DFT results

optB86b-vdW on r2SCAN geometries run on Cu (Fm-3m), iridium impurity atoms dissolved (remark: the same calculation in r2SCAN missed its lab check on differences between solutes) finished: equilibrium activation energy of diffusion by vacancies, from its most stable site = 2.52 eV
optB86b-vdW on r2SCAN geometries run on W (Im-3m), dissolved Mo (remark: the same calculation in r2SCAN missed its lab check on differences between solutes) finished: equilibrium activation energy of diffusion by vacancies, from its most stable site = 4.96 eV
RPBE on r2SCAN geometries run on Nb (Im-3m), silicon impurity atoms dissolved (remark: the same calculation in r2SCAN missed its lab check on differences between solutes) finished: equilibrium activation energy of diffusion by vacancies, from its most stable site = 3.00 eV
PBEsol on r2SCAN geometries run on Zr (P63/mmc), dissolved Mo (remark: the same calculation in r2SCAN missed its lab check on differences between solutes; this route is in doubt) finished: equilibrium activation energy of diffusion by vacancies, from its most stable site = 2.60 eV
PBEsol on r2SCAN geometries run on Hf (P63/mmc), tungsten impurity atoms dissolved (remark: the same calculation in r2SCAN missed its lab check on differences between solutes) finished: equilibrium activation energy of diffusion by vacancies, from its most stable site = 3.07 eV
RPBE on r2SCAN geometries run on Os (P63/mmc), cobalt impurity atoms dissolved (remark: the same calculation in r2SCAN missed its lab check on differences between solutes) finished: equilibrium activation energy of diffusion by vacancies, from its most stable site = 5.61 eV
optB86b-vdW on r2SCAN geometries run on Mo (Im-3m), copper impurity atoms dissolved (remark: the same calculation in r2SCAN missed its lab check on differences between solutes) finished: equilibrium activation energy of diffusion by vacancies, from its most stable site = 3.88 eV
optB86b-vdW on r2SCAN geometries run on Rh (Fm-3m), titanium impurity atoms dissolved (remark: the same calculation in r2SCAN missed its lab check on differences between solutes) finished: equilibrium activation energy of diffusion by vacancies, from its most stable site = 3.91 eV